Simulation summary

formula, method, energy from the start [eV]
"Si: silicon with 1 Sb added and 3 Si removed, in charge state +1, structure 06dae6", PBEsol, 0.79